| crystal | space group | method | remark | mean electron effective mass [electron masses] |
|---|---|---|---|---|
| NaCaLaH6 | P3 | HISS | doubtful | 1.06 |
| CaCsSCl | R3m | optPBE-vdW | - | 0.41 |